DFT results

Calculations on trigonal Ga8N5P3 (space group P3m1, no. 156) (+3% biaxial strain in the (0001) plane, other dimensions held) with PET-OMAD-S+D3(BJ) (machine-learned potential) yield a total energy per atom referenced to zero strain of 21.27 meV/atom and an average of the two in-plane principal stresses (tension taken as positive) of 7.589 GPa. Calculations on monoclinic ordered Sn0.5Si0.5O2 (space group P21, no. 4) (+1.5% uniaxial strain along [001]) with PBE yield a total energy per atom referenced to zero strain of 0.382 meV/atom and a uniaxial stress σ (positive in tension) of 0.372 GPa. Calculations on orthorhombic NbCoCu (space group Imma, no. 74) (+1.6% biaxial strain in the (001) plane, other dimensions held) with PET-OMat-S (machine-learned potential) yield a total energy per atom referenced to zero strain of 8.310 meV/atom and an average of the two in-plane principal stresses (tension taken as positive) of 6.045 GPa. Calculations on Ga7AlP8 (space group P3m1) (-1% biaxial strain in the (0001) plane) with GFN1-xTB (tight binding) yield a total energy per atom referenced to zero strain of 2.259 meV/atom and an average of the two in-plane principal stresses (tension taken as positive) of -1.643 GPa. Calculations on rhombohedral MnZnO3 (space group R32, no. 155) (+1.5% biaxial strain in the (0001) plane) with PET-OMat-S (machine-learned potential) yield a total energy per atom referenced to zero strain of 4.539 meV/atom and an average of the two in-plane principal stresses (tension taken as positive) of 4.611 GPa. With MACE-MPA-0 (machine-learned potential), we obtain for tetragonal Mn2FeNi (space group P4/mmm, no. 123) (-1.5% biaxial strain in the (100) plane) a total energy per atom referenced to zero strain of 1.476 meV/atom and an average of the two in-plane principal stresses (tension taken as positive) of -1.220 GPa. Calculations on TaNb4N5 (space group P-6m2) (+1.5% biaxial strain in the (0001) plane) with PET-OMat-S (machine-learned potential) yield a total energy per atom referenced to zero strain of 10.65 meV/atom and an average of the two in-plane principal stresses (tension taken as positive) of 9.980 GPa. Calculations on tetragonal ZrOS (space group P4/nmm) (-2% uniaxial strain along [110]) with PBE yield a total energy per atom referenced to zero strain of 4.488 meV/atom and a uniaxial stress σ (positive in tension) of -5.271 GPa. Calculations on hexagonal SnSSe (space group P63mc, no. 186) (-0.8% biaxial strain in the (0001) plane) with PBE+D3(BJ) yield a total energy per atom referenced to zero strain of 1.314 meV/atom and an average of the two in-plane principal stresses (tension taken as positive) of -1.088 GPa. With LDA, we obtain for epsilon-InSe (space group P-6m2, no. 187) (+3% biaxial strain in the (0001) plane, other dimensions held) a total energy per atom referenced to zero strain of 13.79 meV/atom and an average of the two in-plane principal stresses (tension taken as positive) of 2.493 GPa. Calculations on hexagonal ordered GaSe0.5S0.5 (space group P63mc, no. 186) (+2% uniaxial strain along [1-100], other dimensions held) with SevenNet-l3i5+D3(BJ) (machine-learned potential) yield a total energy per atom referenced to zero strain of 2.525 meV/atom and a uniaxial stress σ (positive in tension) of 1.720 GPa. Calculations on orthorhombic SiC (space group Imm2, no. 44) (-4.5% biaxial strain in the (001) plane, other dimensions held) with PBEsol yield a total energy per atom referenced to zero strain of 68.98 meV/atom and an average of the two in-plane principal stresses (tension taken as positive) of -23.81 GPa.